DFT results

The (001) surface of Ti3CN2 (Immm) (18.2 Å film) was studied in DFT-PBE, where its WF equals 2.96 eV. Within DFT-PBEsol, a (100)-oriented MnP-type PdGe surface (film 11.4 angstroms in thickness) is found to have a WF of 4.70 eV. Measurements on TiSi2 (Fddd) find a work function of 3.95 eV. a (100)-oriented C49 TiSi2 surface (film 3.5 angstroms in thickness) was studied in RPBE, where its WF equals 4.30 eV. Within DFT-PBEsol, the (010) surface of HfTa2Nb2C5 (Cm) (4.5 Å film) is found to have a WF of 3.32 eV. Within r2SCAN+D3(BJ), a nanosheet of TiHfSe2Te2 (Pm, No. 6) (1-layer) (remark: doubtful) is found to have a WF of 4.99 eV. Within DFT-PBE, a slab cut parallel to the (0001) plane of Mg3Au intermetallic (~8 Å thick) is found to have a WF of 3.30 eV. A Se-on-I substitution (2-fold site) in a sheet of TeI (on 1 of 16 sublattice sites) was studied in PBE+D3(BJ), where its WF equals 5.32 eV. A (100)-oriented surface of Li2Ag5 intermetallic (C2/m, No. 12) (film 4.9 angstroms in thickness) was studied in DFT-PBE, where its WF equals 4.12 eV. Within DFT-r2SCAN, a (110)-oriented surface of TiMoNi4 intermetallic (C2/m, No. 12) (film 7.5 angstroms in thickness) is found to have a WF of 4.56 eV. A (110)-oriented surface of PtNiZn2 intermetallic (Pmmm, No. 47) (film 10.7 angstroms in thickness) was studied in vdW-DF-cx, where its WF equals 4.62 eV. A (100)-oriented surface of MgAl2 intermetallic (Cmcm, No. 63) (film 8.3 angstroms in thickness) was studied in DFT-r2SCAN, where its WF equals 4.12 eV. Within DFT-PBEsol, a nanosheet of WNbS2Te2 (remark: doubtful) is found to have a WF of 4.86 eV. Experimentally, CrSi2 (C40, P6222) has a work function of 3.9 eV. Within DFT-r2SCAN, a (110)-oriented surface of chromium silicide CrSi2 (I4/mmm, No. 139) (film 6.5 angstroms in thickness) (remark: doubtful) is found to have a WF of 4.27 eV. A (001) film of Co3Pd2 (about 8 Å thick ({210} on the underlying cubic axes), with Ag for the outermost Pd) was studied in WC, where its WF equals 4.28 eV. The (010) surface of ScVB2 (P21/m) (7.6 Å film) was studied in DFT-PBEsol, where its WF equals 3.60 eV. Within DFT (LDA), a (0001)-oriented surface of Cu3Sn intermetallic (P63/mmc, No. 194) (film 8.4 angstroms in thickness) (remark: doubtful: the k-mesh, or the interpolation on it, may be too coarse) is found to have a WF of 4.76 eV. A slab cut parallel to the (110) plane of TaV4 intermetallic (approximately 8 Å thick, {321} in cubic notation, with titanium replacing the outermost vanadium) was studied in DFT-PBEsol, where its WF equals 3.78 eV. Within DFT (LDA), a (010)-oriented surface of platinum nickel silicide PtNiSi2 (Pmc21, No. 26) (film 17.6 angstroms in thickness) is found to have a WF of 4.87 eV. Experiment gives TaN (phase not stated) a work function of 4.3 eV (film, approximate, gate metal). Within DFT-PBE, a (11-20)-oriented theta-TaN surface (P-6m2, No. 187) (film 5.9 angstroms in thickness) is found to have a WF of 4.38 eV. In experiments on SnSe (Pnma), the work function is 3.9 eV. Within DFT (LDA), a (001)-oriented rock salt SnSe surface (film 14.9 angstroms in thickness) is found to have a WF of 4.19 eV. Within rev-vdW-DF2, a (100)-oriented surface of lithium gold oxide LiAuO (I4/mmm, No. 139) (film 13.8 angstroms in thickness) is found to have a WF of 6.13 eV. a (11-20)-oriented TiP-type HfP surface (P63/mmc, No. 194) (film 5.4 angstroms in thickness) was studied in DFT-PBEsol, where its WF equals 4.13 eV. Within DFT (LDA), the (11-20) surface of AlCu (P-6m2) (6.9 Å film) is found to have a WF of 4.36 eV. A (010)-oriented surface of indium sulfide InS (Pnnm, No. 58) (film 16.0 angstroms in thickness) was studied in DFT-PBE, where its WF equals 4.43 eV. Within DFT-PBEsol, a (10-10) film of Pt2Al3 (about 11 Å thick) is found to have a WF of 4.79 eV. A (11-20)-oriented surface of PdNi2 intermetallic (P-3m1, No. 164) (film 6.6 angstroms in thickness) was studied in revPBE, where its WF equals 4.40 eV. Within DFT-PBE, a (100)-oriented surface of tantalum niobium nitride TaNbN2 (Imm2, No. 44) (film 8.7 angstroms in thickness) is found to have a WF of 4.75 eV. A (010)-oriented surface of Cu2NiSn intermetallic (P21/m, No. 11) (film 8.6 angstroms in thickness) was studied in DFT-r2SCAN, where its WF equals 4.66 eV. A sheet of Fe2VSe4 (C2/m) (1 layer) was studied in rev-vdW-DF2, where its WF equals 4.95 eV. a (110)-oriented TiHf3C2N2 surface (P4mm, No. 99) (film 9.1 angstroms in thickness) was studied in DFT-PBE, where its WF equals 3.01 eV. a (010)-oriented GaInAl2Te3Se surface (Immm, No. 71) (film 8.8 angstroms in thickness) was studied in DFT (LDA), where its WF equals 4.66 eV. A (10-10)-oriented surface of zirconium tantalum carbide ZrTa2C3 (P-3m1, No. 164) (film 5.6 angstroms in thickness) was studied in WC, where its WF equals 4.56 eV.